First-principles data

Within r2SCAN meta-GGA, TiMnBi<sub>2</sub>O<sub>6</sub> (01-15) (R3) is found to have a surface energy per unit area of 0.79 J/m².

Within AMSET without the carriers' screening of phonons (r2SCAN's bands fitted to HSE06's, with spin-orbit coupling), BaNiO₂ (No. 63) (temperature: 600, bands: hse06, carriers: holes, doping: 19) is found to have an AMSET-calculated hole mobility μ<sub>h</sub> at 600 K of 1 cm2/V·s, a hole mobility μ<sub>h</sub> at 600 K along the second-highest-mobility axis (AMSET) of 0.0 cm2/V·s, a polar optical phonon (POP) fraction of intrinsic hole scattering at 600 K of 96 %, a polar optical phonon scattering rate of holes in the pure crystal at 600 K of 1194.6 per ps, an AMSET-calculated mobility at 600 K for a hole concentration of 10¹⁹ cm⁻³ of 1 cm2/V·s and an AMSET-predicted p-type electrical conductivity at a carrier density of 10¹⁹ cm⁻³ and T = 600 K of 1 S/cm.

Ta<sub>2</sub>LiN<sub>3</sub> (P6<sub>3</sub>/mcm) was studied in r2SCAN, from the Fermi surface, where its mean intraband plasma frequency equals 2.23 eV.

Within r2SCAN meta-GGA, ScHoB<sub>4</sub> (P6/mmm) is found to have a line resistivity at 8 nm linewidth and 300 K (square cross-section, r2SCAN) of 24.3 uOhm cm.

BeSi2O5 (Pnma) was studied in r2SCAN with the gap of HSE06, with independent particles, where its largest principal static electronic refractive index n(0) equals 1.68 and its E<sub>0</sub> (Wemple-DiDomenico model) equals 15.3 eV.

Within r2SCAN meta-GGA, HgK<sub>2</sub>GeTe<sub>4</sub> (I-42m) is found to have an E<sub>f</sub> of -0.64 eV atom⁻¹.

Within HSE06 hybrid DFT, Zn<sub>4</sub>OS<sub>3</sub> (P-43m) is found to have a κ<sub>L</sub> along the highest-κ<sub>L</sub> direction (BTE, HSE06, 300 K) of 21.01 W/mK.

Within Boltzmann equation in PET-MAD, on a structure that the potential relaxed and DFT didn't, pyrite-type CdS<sub>2</sub> (temperature: 300) is found to have a MLIP-BTE fraction of phonon thermal conductivity arising from intermode tunneling at 300 K of 5.76 %, a fractional four-phonon scattering rate Γ<sub>4</sub>/Γ<sub>tot</sub> of heat-carrying phonons at 300 K from the Boltzmann transport equation (BTE) using an ML interatomic potential of 8.2 %, a cutoff MFP giving half of the total lattice thermal conductivity at 300 K by the BTE with a machine-learned force field of 57.0 nm, a 300 K lattice thermal conductivity (LTC) along a from the Peierls–Boltzmann equation using a machine-learned potential of 2.97 W/mK, a κ<sub>lat</sub> along the b axis at 300 K from the phonon Boltzmann equation with a machine-learned potential of 2.97 W/mK and a c-axis phonon thermal conductivity κ<sub>ph</sub> at T = 300 K (Boltzmann transport equation, MLFF) of 2.97 W/mK.

As measured, Ta2O5 (phase not stated) has a band gap of 3.9 eV. Within HSE06 hybrid DFT, tantala (C2/c) is found to have a calculated band-gap energy of 3.90 eV.

ordered Sb<sub>2</sub>Se<sub>2.5</sub>S<sub>0.5</sub> (R-3m) was studied in r2SCAN+rVV10, where its E<sub>f</sub> equals -0.27 eV atom⁻¹.

V<sub>2</sub>PbBaO<sub>7</sub> (P2<sub>1</sub>) was studied in r2SCAN+rVV10, where its cell volume per atom equals 15.4 Å^3/atom.

Co<sub>4</sub>YB (P6/mmm) was studied in r2SCAN meta-GGA, where its density ρ equals 7.54 g/cc, its formation energy with respect to competing phases equals 57 meV per atom, its E<sub>coh</sub> equals 5.08 eV atom⁻¹ and its DOS at the Fermi level equals 0.57 per eV per atom.